Calculated properties

orthorhombic Y$_3$Pd (010) surface (Pnma), top layer Y, then YPd by r²SCAN → average surface stress (f$_{xx}$ + f$_{yy}$)/2 (positive in tension) 0.4 N/m
tetragonal CaRhBN (101) surface (P4/nmm), top layer Ca, then Rh by r²SCAN → average surface stress (f$_{xx}$ + f$_{yy}$)/2 (positive in tension) 1.9 N/m
Hf6N5 (C2/m), (10-1) surface, ending in Hf6N5 over Hf6N5 by r²SCAN → average surface stress (f$_{xx}$ + f$_{yy}$)/2 (positive in tension) 4.3 N/m
hexagonal La$_2$PdAs$_2$ (10-12) surface (P6$_3$/mmc), top layer La, then half a layer of Pd and As by r²SCAN+rVV10 → average surface stress (f$_{xx}$ + f$_{yy}$)/2 (positive in tension) 0.4 N/m